one Ir adatom at the A step of Al(111), the step with a square microfacet
functional: r2SCAN+rVV10
remark: this method missed its lab check on barriers; the adatom is metastable, as it's lower once it enters or rearranges the surface; it may sink or react before it hops
hopping barrier on the upper terrace: 0.230 eV
hopping barrier along the step's foot: 0.959 eV

one Fe adatom at the A step of Au(111), the step with a square microfacet
functional: r2SCAN+rVV10
remark: this method missed its lab check on barriers; the adatom is metastable, as it's lower once it enters or rearranges the surface
hopping barrier on the upper terrace: 0.098 eV
hopping barrier along the step's foot: 0.556 eV
barrier for descending the step by a hop, from its upper edge: 0.475 eV
Ehrlich-Schwoebel barrier by a hop (descent saddle less terrace saddle): 0.328 eV
barrier for descending the step by exchange, from its upper edge: 0.026 eV
Ehrlich-Schwoebel barrier by exchange (descent saddle less terrace saddle): -0.121 eV

a single Au adatom at an A step (with a square microfacet) of Ti(0001)
functional: RPBE
remark: the same calculation in r2SCAN+rVV10 missed its lab check on barriers
hopping barrier on the upper terrace: 0.109 eV
hopping barrier along the step's foot: 0.260 eV
barrier for descending the step by a hop, from its upper edge: 0.394 eV
Ehrlich-Schwoebel barrier by a hop (descent saddle less terrace saddle): 0.374 eV
barrier for descending the step by exchange, from its upper edge: 0.502 eV
Ehrlich-Schwoebel barrier by exchange (descent saddle less terrace saddle): 0.481 eV

single Co atom adsorbed at the B step edge (triangular microfacet) of Ru(0001)
functional: RPBE
remark: the same calculation in r2SCAN+rVV10 missed its lab check on barriers
hopping barrier on the upper terrace: 0.261 eV
hopping barrier along the step's foot: 0.452 eV
barrier for descending the step by a hop, from its upper edge: 0.533 eV
Ehrlich-Schwoebel barrier by a hop (descent saddle less terrace saddle): 0.420 eV
barrier for descending the step by exchange, from its upper edge: 0.757 eV
Ehrlich-Schwoebel barrier by exchange (descent saddle less terrace saddle): 0.645 eV